Computed values

At the r²SCAN level, a Si₂Ge≡Ge• centre near the SiO2/relaxed Si0.5Ge0.5(001) interface (0.9 Å into the Si0.5Ge0.5 from interface 1, total charge 0, reaction: Ge-H + H′2 → Ge-H′ + HH′) (remark: one path at one site in one model; HSE06 and r2SCAN have different tops; the same calculation in HSE06 missed its lab check) shows an activation energy of the forward reaction of 3.37 eV and a reverse energy barrier of 3.37 eV. At the r2SCAN with HSE06 band edges level, Pd_i in indium aluminum nitride (InAl7N8) [Cm, monoclinic] (ordered alloy, μ(Pd) = -1.53 eV vs. the pure element) (remark: a lower state may be missing; not checked against measurements) shows a defect formation energy ΔHD,q (q = +1, EF = EV) of 5.30 eV, a defect formation energy ΔHD,q (q = 0, EF = EV) of 6.96 eV and a formation energy for EF in the middle of the band gap of 6.96 eV. At the harmonic transition-state theory on RPBE//rev-vdW-DF2 level, the dissociation of adsorbed (CH3)2NNH2 into CH3N(CH2)NH2* and H* on Rh(111) bearing 1.3 hexafluoroacetylacetonate per nm² (1.57 nm² cell, hfac: hexafluoroacetylacetonate) (remark: any barrier to entering the layer is left out; may be too fast, as any rise to the separated fragments isn't counted) shows a log10(sr) at 300 °C, with sr the reactive sticking coefficient without blocking by the layer of -6.7. According to r2SCAN + harmonic transition-state theory, diffusion of interstitial bromine in CoAl intermetallic [Pm-3m, cubic] (remark: not checked against measurements; run without spin, though r2SCAN would give the crystal moments; the small cell strains the interstitial, raising its energy; the small cell strains the saddle, raising its energy; most of the impurity would be trapped at vacancies, so a measured diffusivity would be lower) has a base-10 logarithm of the diffusivity D (m²/s) at 100 °C of -13.8, a base-10 logarithm of the diffusivity D (m²/s) at 400 °C of -10.8, a base-10 logarithm of the diffusivity D (m²/s) at 800 °C of -9.4, a diffusion activation energy Q (from the slope of the Arrhenius plot at 400 °C) of 0.49 eV and a log10 of the diffusion pre-exponential factor D0 (m²/s) at 400 °C of -7.1. At the r2SCAN+rVV10 level, the Sn_5 cluster on a 1T-PtSe2 monolayer (most stable flat-lying geometry) shows a d_min(Sn-Sn) in the cluster of 2.92 Å, a d_min(Se_surf) of 2.68 Å, a cluster charge by Bader (QTAIM) partitioning of 0.99 e, a net Hirshfeld spin moment of the cluster of 0.0 Bohr magnetons and an adhesion energy relative to the free cluster frozen in its supported geometry (positive = bound) of 2.45 eV. At the r2SCAN on r2SCAN+rVV10 geometries level, a surface Hf atom (bonded to 6 O, and to N of the adsorbate; 1.1 Å below the adsorbate-free surface's top heavy atom) beside intact adsorbed NH3 on hydroxylated monoclinic HfO2(001), with 7.6 bridging OH per nm² (coverage 0.95 per nm²) shows a Bader atomic charge q(Hf) in the electronic ground state of 2.63 e and a final-state partial charge on Hf from Bader analysis, including the charge of the core hole of 2.77 e. According to LAK on r2SCAN geometries, an O atom (bonded to 3 In; to 4 In without the defect; 3.79 Å from the defect) at an O vacancy holding two H (charge 0; as two H on metals; the missing O was bonded to 3 In; nearest metals In at 2.0 Å, In at 2.1 Å, In at 2.2 Å, In at 3.3 Å and Zn at 3.3 Å) in amorphous In-Zn-O with In:Zn = 5:1 (remark: such values missed their lab check; a learned potential made the glass) has a ¹⁷O quadrupole coupling C_Q (eQV_zz/h) of 4.15 MHz. At the harmonic transition-state theory on rev-vdW-DF2 level, the reaction Ru(cymene)(chd)* → Ru(cymene)* + chd* on Ru(0001) precovered with 5.0 O per nm² (1.59 nm² cell, chd: 1,3-cyclohexadiene, cymene: p-cymene) (remark: this method missed its lab check on clean surfaces' barriers; the barrier may be too high, as the path starts above the reactants' lowest state; the path may rise further; only an estimate, as no saddle converged; may be too fast, as any rise to the separated fragments isn't counted) shows a base-10 logarithm of the forward reaction rate constant in s⁻¹ at 200 °C of -0.3, a base-10 logarithm of the forward reaction rate constant in s⁻¹ at 300 °C of 2.1 and a base-10 logarithm of the forward reaction rate constant in s⁻¹ at 400 °C of 3.7. According to r2SCAN molecular dynamics, one impact of a neutral 5 eV H atom on Si(100)-(2×1), with one F on each dimer atom (incident along the normal, aimed at a point 0.1 Å from the highest Si atom, on a line that passes 0.59 Å from F 1.5 Å above the top and 0.10 Å from Si at the top, slab at 0 K, depths below the host's highest atom, negative above it) (remark: the total energy wasn't well conserved; one trajectory, not a mean) has an E_kin of the slab at 0.3 fs of 0.00 eV, an E_kin of the slab at 2.3 fs of 0.00 eV, an E_kin of the slab at 4.4 fs of 0.00 eV, an E_kin of the slab at 6.6 fs of 0.01 eV, an E_kin of the slab at 9.1 fs of 0.21 eV and an E_kin of the slab at 11.6 fs of 0.52 eV. At the level of a mean-field microkinetic model on r2SCAN+rVV10//rev-vdW-DF2 (worse than guessing on published processes), Ni growth on Ni(111) by thermal ALD with Ni(iPr-dad)2 and H2O pulses, in that order (doses: 10 Pa for 2 s then 100 Pa for 10 s, with 5 s purges, iPr-dad: 1,4-diisopropyl-1,4-diazabutadiene) (remark: this model missed its lab check; the model has no sink for the precursor's carbon, so any that stays limits growth; no sign that the precursor is stable) shows a highest temperature of the ALD window, scanned from 50 to 400 °C of 400 °C. At the transition-state theory on RPBE with r2SCAN+rVV10's prefactor level, a single Ir adatom at a type-A step edge (square microfacet) of Ag(111) (remark: the same calculation in r2SCAN+rVV10 missed its lab check on barriers; the adatom is metastable, as it's lower once it enters or rearranges the surface) shows a rate constant k(25 °C) per path for hops along the step's lower edge of 110 s⁻¹, a rate constant k(100 °C) per path for hops along the step's lower edge of 14000 s⁻¹, a rate constant k(250 °C) per path for hops along the step's lower edge of 3.4e+06 s⁻¹ and a rate constant k(400 °C) per path for hops along the step's lower edge of 7.1e+07 s⁻¹. According to RPBE, diffusion of the pair of substitutional S and a vacancy on Ru sites along the coincidence interface of RuAl(110) with Si-terminated 3C-SiC(111) (13:20 coincidence cell, rotation angle 16.1°, SiC strained by 0.8% and -1.3%) (remark: the same calculation in r2SCAN missed its lab check; an idealized interface; the defect's lowest form includes an antisite, and might come apart) has a segregation energy relative to the same defect in bulk RuAl (negative = favourable) of -1.47 eV. According to DD-PBE0 on HSE06 geometries, Ag_Si in zinc-blende SiGe (an ordered alloy, charge -1, spin 1, about C3v symmetry, nucleus: Si with 4 Ge at 2.39 to 2.41 Å, 3.9 Å from the atom with the most spin, mean of 6 alike) (remark: the ground state is unsure; the isotropic part lacks core polarization) has a ²⁹Si isotropic hf coupling (Axx + Ayy + Azz)/3 of -5.62 MHz and an anisotropic part b of the silicon-29 hyperfine interaction (where A∥ = a + 2b) of -1.97 MHz. At the rev-vdW-DF2 level, atomic Br adsorbed on Al-terminated γ-TiAl(110) precovered with 7.3 Br per nm² (surface cell area 1.37 nm²) (remark: the surface itself rearranges; an adsorbed state may be short-lived; the layer has a lower arrangement that the search missed; may include a further rebuilding of the surface) shows a q_Bader(ads) of -0.74 e, a change in surface work function after adsorption of 0.03 eV and a harmonic ν_max of the adsorbate of 183 cm^-1. According to ωB97X-D3(BJ), the reactant complex of the gas-phase abstraction Sc(Me-amd)Cp2 + OH → Sc(CH3NC(CH2)NCH3)Cp2 + H2O (doublet; Me-amd: N,N'-dimethylacetamidinate) has a S − ΣS(free reactants) at 298 K, 1 bar of -152.2 J/(mol K), a r(N–O) for the extra bond linking the two reactants of 2.31 Å, a Mayer bond order (MBO) of the additional N–O bond linking the reactants of 0.21, a Hirshfeld charge of the first reactant fragment of 0.13 e and a summed atomic spin populations Σρ_spin of the reactant 1 fragment of 0.23. According to r2SCAN+rVV10//rev-vdW-DF2, the reaction dmap* + HI* → Hdmap* + I* on Cu(111) (Hdmap: 1-dimethylamino-2-propanol, dmap: 1-dimethylamino-2-propoxide) (remark: not checked against measurements) has an energy of reaction with all species adsorbed separately of -1.29 eV.